| Crystal | Symmetry | Case | Theory | Remark | Sc 2p core-level shift relative to the same site in the perfect crystal [eV] | Sc 2p core-level binding energy shift relative to the average over Sc sites in the perfect crystal [eV] | Initial-state component of the scandium 2p XPS chemical shift, referenced to the same crystallographic site in the defect-free host [eV] | Screening contribution to the Sc 2p binding-energy shift with respect to the corresponding site in the pristine crystal [eV] |
|---|---|---|---|---|---|---|---|---|
| cubic Sc2O3 | Ia-3 | Al on Sc's site next to a vacancy of O, charge 0, on the Sc site with 6 O at 2.12 Å, atom: Sc with 5 O at 2.07 to 2.15 Å, 2.1 Å from the defect | r2SCAN ΔSCF | such values missed their lab check, which had only other elements | -1.16 | -1.19 | -0.28 | -0.88 |